| compound | space group | case | method | remark | result |
|---|---|---|---|---|---|
| wurtzite AlN | - | point defect C_N | G0W0@r2SCAN + r2SCAN relaxation energies | the host's gap may be too narrow; not converged with the cell's size; not checked against measurements | ε(0/-) − Ev 2.01 eV |
| ordered Sc0.125Al0.875N | No. 8 | point defect Ni_Al, chemically ordered alloy, 2a site, 4 N neighbors, mean bond length 1.91 Å | DD-RSH-CAM | less sure for a partly filled d or f shell; this method missed its lab check | ε(+/0) − Ev 0.74 eV; Ec − ε(+/0) 5.27 eV; ε(0/-) − Ev 2.10 eV; Ec − ε(0/-) 3.91 eV |
| HfZrO4 | Cmmm | Na on Hf's site | HSE06 | the host's gap may be too narrow | ε(+/0) − Ev 0.56 eV; Ec − ε(+/0) 4.76 eV; ε(0/3-) − Ev 1.05 eV; Ec − ε(0/3-) 4.27 eV |
| ZrO2 | P42/nmc | interstitial B | r2SCAN with HSE06 band edges | a lower state may be missing; the host's gap may be too narrow | ε(3+/-) − Ev 4.83 eV; Ec − ε(3+/-) 0.88 eV |